Compound; Space group; System; Functional; Remark; Result
InGaAs2; R-3m; -; DFT-r2SCAN; -; "near-Fermi-level density of states (DOS, window half-width ≈ 0.4 eV) 0.519 states/eV per atom; energy relative to the P4/mmm ordering -29.57 meV atom⁻¹"
NiMn; P4/mmm; -; DFT (LDA); -; "near-Fermi-level density of states (DOS, window half-width ≈ 0.4 eV) 1.218 states/eV per atom; highest spin magnetic moment among all atomic sites 2.141 Bohr magnetons"
Pt12In2AlGa; I4/mmm; -; DFT-r2SCAN; -; near-Fermi-level density of states (DOS, window half-width ≈ 0.4 eV) 0.601 states/eV per atom
Ti10Mn8FeMo; I4/mmm; -; DFT-r2SCAN; doubtful: the cells may be in different spin or electronic states, so their differences needn't come from the stated change; near-Fermi-level density of states (DOS, window half-width ≈ 0.4 eV) 1.280 states/eV per atom
MgY2Ni9; R3m; +1.5% biaxial strain in the (10-10) plane; DFT-HSE06; -; "near-Fermi-level density of states (DOS, window half-width ≈ 0.4 eV) 0.267 states/eV per atom; spin polarization near E_F 7.51 %; highest spin magnetic moment among all atomic sites 0.703 Bohr magnetons"
Ag8In3Au; R3m; -; DFT-r2SCAN; doubtful: the k-mesh, or the interpolation on it, may be too coarse; near-Fermi-level density of states (DOS, window half-width ≈ 0.4 eV) 0.345 states/eV per atom
Ir3CuZn4; Cmcm; -; DFT-r2SCAN; -; near-Fermi-level density of states (DOS, window half-width ≈ 0.4 eV) 0.400 states/eV per atom
Ag3Au5Al6; Amm2; -; DFT-r2SCAN; -; near-Fermi-level density of states (DOS, window half-width ≈ 0.4 eV) 0.199 states/eV per atom
BaCa2Zn11; Immm; +3.38% shear strain between [001] and [100]; HISS; -; near-Fermi-level density of states (DOS, window half-width ≈ 0.4 eV) 0.272 states/eV per atom
FeAg3F7; Cmmm; -; TPSS; -; "near-Fermi-level density of states (DOS, window half-width ≈ 0.4 eV) 0.452 states/eV per atom; spin polarization near E_F 43.26 %; highest spin magnetic moment among all atomic sites 4.107 Bohr magnetons"
LaFe4Al8; I4/mmm; no spin; OFR2; -; near-Fermi-level density of states (DOS, window half-width ≈ 0.4 eV) 0.980 states/eV per atom
Pd20AgAu3; I4/mmm; +2.4% uniaxial strain along [110]; HSEsol; -; near-Fermi-level density of states (DOS, window half-width ≈ 0.4 eV) 0.995 states/eV per atom
Mn3Se4; Fd-3m; -; DFT-PBEsol; -; "near-Fermi-level density of states (DOS, window half-width ≈ 0.4 eV) 0.605 states/eV per atom; spin polarization near E_F 39.22 %; arithmetic mean of the Voigt and Reuss shear moduli 16.87 GPa; Hill Young's modulus E_H 45.69 GPa; c11 65.55 GPa; c12 45.50 GPa"
skutterudite LaOs4As12; -; at 6 GPa; SCAN; -; near-Fermi-level density of states (DOS, window half-width ≈ 0.4 eV) 0.511 states/eV per atom
MnPd4CuGa2; P4/mmm; at 6 GPa; DFT-r2SCAN; -; "near-Fermi-level density of states (DOS, window half-width ≈ 0.4 eV) 0.347 states/eV per atom; highest spin magnetic moment among all atomic sites 3.905 Bohr magnetons"
Ni8Li3ZnGe4; I4/mmm; -; GAM; doubtful: it relaxed to a cell whose proportions differ from the given one's by over 8%; near-Fermi-level density of states (DOS, window half-width ≈ 0.4 eV) 0.524 states/eV per atom
HfCuSi; Pnma; -; DFT-PBEsol; -; near-Fermi-level density of states (DOS, window half-width ≈ 0.4 eV) 0.415 states/eV per atom
NiCoSi4; R-3m; -; rSCAN; -; near-Fermi-level density of states (DOS, window half-width ≈ 0.4 eV) 0.181 states/eV per atom
Si3C2Ge; C222; -; DFT (LDA); -; near-Fermi-level density of states (DOS, window half-width ≈ 0.4 eV) 0.104 states/eV per atom
ReMo2PtTe8; P2/m; -; LDA (VWN); -; near-Fermi-level density of states (DOS, window half-width ≈ 0.4 eV) 0.839 states/eV per atom